Simulation summary

rev-vdW-DF2//r2SCAN+rVV10 predicts that the reaction [C4H9S]* + GaCl3 → Cl* + [C4H9S]GaCl2 at a full inhibitor layer of butanethiol (bound by BuSH → C4H9S* + ½ H2; 5.6 per nm²), less one molecule per cell, on clean TiN(100) (in-plane cell area 1.78 nm²) (remark: not checked against measurements; the reference layer relaxed to a lower form) has a ΔE, separated reactants → separated products of -0.01 eV.